DFT results

[Boltzmann equation in r2SCAN+rVV10] ordered Hg0.2Cd0.8Te (R3m): share of the lattice thermal conductivity that is tunnelling between modes in r2SCAN with dispersion forces at 300 K = 8.47 %, ratio of the best direction's lattice thermal conductivity to the worst's at 300 K by the Boltzmann equation in r2SCAN = 1.48, lattice thermal conductivity in its worst direction at 300 K by the Boltzmann equation in r2SCAN = 0.99 W/(m K), mean width of the phonons, as a share of their frequency, in r2SCAN with dispersion forces at 300 K = 4.7 %, mean lattice thermal conductivity at 300 K by the Boltzmann equation in r2SCAN = 1.30 W/(m K)
[Boltzmann equation in r2SCAN+rVV10] tetragonal BiOBr (P4/nmm): share of the lattice thermal conductivity that is tunnelling between modes in r2SCAN with dispersion forces at 300 K = 3.36 %, ratio of the lattice thermal conductivity in r2SCAN with dispersion forces at 300 K in the best direction to that in the worst = 5.11, lattice thermal conductivity in r2SCAN with dispersion forces at 300 K in the worst direction = 0.96 W/(m K), mean width of the phonons, as a share of their frequency, in r2SCAN with dispersion forces at 300 K = 3.2 %, mean lattice thermal conductivity in r2SCAN (with dispersion forces for layers and chains) at 300 K = 3.57 W/(m K)